Computed values

formula & space group & case & functional & remark & result \\
\hline
h-boron nitride & - & platinum substituting for boron (Pt$_\text{B}$), using elemental reference phases for the atomic chemical potentials & rev-vdW-DF2 with HSE06 band edges & not converged with the cell's size; not checked against measurements & formation energy (E$_{F}$ = E$_{g}$/2) 8.94 eV; q minimizing the formation energy E$_{f}$(q) at E$_{F}$ = E$_{g}$/2 above the VBM 0.00 e \\
B-tantala & - & ruthenium substituting for tantalum (Ru$_\text{Ta}$), using elemental reference phases for the atomic chemical potentials & rev-vdW-DF2 with HSE06 band edges & not checked against measurements & formation energy (E$_{F}$ = E$_{g}$/2) 7.63 eV; q minimizing the formation energy E$_{f}$(q) at E$_{F}$ = E$_{g}$/2 above the VBM 0.00 e \\
α-Al2O3 & R-3c & Ta on Al's site, in the growth that favours it most, with chemical potentials relative to the elements of -0.03 eV for Ta and -1.7 eV for Al & r2SCAN with HSE06 band edges & not checked against measurements & formation energy (E$_{F}$ = E$_{g}$/2) 1.88 eV \\
2H-WSe2 & P63/mmc & interstitial P, with the pure elements as reservoirs & HSE06 & a lower state may be missing; not checked against measurements & formation energy (E$_{F}$ = E$_{g}$/2) 2.64 eV; q minimizing the formation energy E$_{f}$(q) at E$_{F}$ = E$_{g}$/2 above the VBM -1 e; formation energy in the 0 charge state with the Fermi level at the valence band maximum 3.02 eV; formation energy in the -1 charge state with the Fermi level at the valence band maximum 3.40 eV \\
dysprosia & Ia-3 & phosphorus substituting for dysprosium (P$_\text{Dy}$), Wyckoff site 8a, coordination number 6 with O ligands, mean distance 2.28 Å, each chemical potential equal to the energy per atom of the pure element & r2SCAN with HSE06 band edges & the guest's 4f shell is frozen; not checked against measurements & formation energy (E$_{F}$ = E$_{g}$/2) 5.78 eV; q minimizing the formation energy E$_{f}$(q) at E$_{F}$ = E$_{g}$/2 above the VBM 2 e \\
GeSi$_{3}$ & P-4m2 & copper in an interstitial position (Cu$_\text{i}$), chemically ordered alloy, elemental reservoirs (Δμ$_{i}$ = 0 for all species) & rev-vdW-DF2 with HSE06 band edges & a lower state may be missing; not checked against measurements & formation energy (E$_{F}$ = E$_{g}$/2) 1.49 eV; q minimizing the formation energy E$_{f}$(q) at E$_{F}$ = E$_{g}$/2 above the VBM 1 e \\
wurtzite indium(III) nitride & P6$_{3}$mc & sodium in an interstitial position (Na$_\text{i}$), using elemental reference phases for the atomic chemical potentials & HSE06 & an unsure finite-size correction; a lower state may be missing; not checked against measurements & formation energy (E$_{F}$ = E$_{g}$/2) 0.37 eV; q minimizing the formation energy E$_{f}$(q) at E$_{F}$ = E$_{g}$/2 above the VBM 1 e; formation energy in the +1 charge state with the Fermi level at the valence band maximum 0.03 eV \\
1T-hafnium disulphide & P-3m1 & boron substituting for hafnium (B$_\text{Hf}$), using elemental reference phases for the atomic chemical potentials & r2SCAN+rVV10 with HSE06 band edges & not checked against measurements & formation energy (E$_{F}$ = E$_{g}$/2) 5.87 eV; q minimizing the formation energy E$_{f}$(q) at E$_{F}$ = E$_{g}$/2 above the VBM -1 e \\